Simulation summary

| crystal | space group | functional | volume [Å^3/atom] |
|---|---|---|---|
| orthorhombic Sr4Fe2O6(CO3) | Fmm2 | r2SCAN+U | 13 |